Computed values

PET-OMat-S (machine-learned potential) run on RbCuF3 (Pm-3m), on the lattice of RbFeF3 finished: bulk modulus = 49 GPa
PBEsol run on ZnTe5 (#53), fixed CdTe5 cell finished: theoretical band gap = 0.00 eV
LDA run on Na2GeO3 (Cmc21), at 5 GPa finished: electron effective mass = 0.42 electron masses
r²SCAN run on K2ClBr (#8) finished: density = 2.397 g/cm³, mean distance to the nearest neighbour = 3.190 Å, lattice constant a = 15.80 Å, lattice constant b = 9.121 Å, lattice constant c = 7.895 Å, β of the conventional cell = 109.5 °
PBEsol run on body-centered cubic Al finished: density of states within about 0.2 eV of the Fermi level = 0.426 states/eV per atom, mean Fermi velocity = 15.82 10⁵ m/s
WC run on Pb2OS (#166) finished: elastic constant C33 = 116.1 GPa, elastic constant C44 = 53.87 GPa, Poisson's ratio (Hill average) = 0.315, longitudinal speed of sound in a polycrystal = 3.762 km/s, transverse speed of sound in a polycrystal = 1.956 km/s, elastic Debye temperature = 235.0 K
Stillinger-Weber (force field) run on Cd5S2Se2Te (#119), +0.75% equibiaxial strain in (100) finished: energy relative to the unstrained cell = 1.014 meV/atom, mean in-plane stress, positive in tension = 0.777 GPa
r2SCAN+D3(BJ) run on gray selenium (Se), +1.6% equibiaxial strain in (0001) finished: electron effective mass = 0.24 electron masses